[EAM (force field)] W4Mo3 (Fmmm), (001)-plane biaxial strain: +0.5%: energy relative to the unstrained cell = 1.253 meV/atom, mean in-plane stress, positive in tension = 2.509 GPa
[rigid-ion Morse (force field)] Zn2SnGeO6 (C2/m), +2% strain along [001], no Poisson relaxation: energy relative to the unstrained cell = 3.828 meV/atom, uniaxial stress, positive in tension = 5.192 GPa